1. hexagonal SiC (4H, P6₃mc) with 3.0×10²¹ Mg atoms/cm³ occupying 6.25% of the C positions, periodic array of neutral dopants, site beside 4 Si (quasi-cubic), at the undoped r2SCAN lattice, site symmetry 1, no spin-orbit coupling: r2SCAN (remark: not checked against measurements; the structure may be peculiar to so small a cell; another form is close in energy, and other methods may prefer it) computed mean position of the second-lowest impurity band in the band gap with respect to the valence band top 2.31 eV, computed second-lowest in-gap impurity band bottom above the VBM 2.08 eV, computed top of the next-to-lowest impurity band within the gap, referenced to the VBM 2.49 eV, occupation of the second-lowest in-gap impurity band 100 %, on-site Mg contribution to the second-lowest impurity band in the forbidden gap 5 %, Mg-neighbor share of the second-lowest in-gap impurity band 42 %
2. 2H-WSe2 (P63/mmc) with Os on 4.17% of the W sites (6.7×10²⁰ cm⁻³), bulk layered crystal, periodic array of neutral dopants, at the undoped r2SCAN+rVV10 lattice, site symmetry mm2, no spin-orbit coupling: TASK on r²SCAN+rVV10 geometries (remark: not checked against measurements) computed mean position of the second-lowest impurity band in the band gap with respect to the valence band top 1.42 eV, computed second-lowest in-gap impurity band bottom above the VBM 1.23 eV, computed top of the next-to-lowest impurity band within the gap, referenced to the VBM 1.52 eV, occupation of the second-lowest in-gap impurity band 0.0 %, on-site Os contribution to the second-lowest impurity band in the forbidden gap 26 %, Os-neighbor share of the second-lowest in-gap impurity band 11 %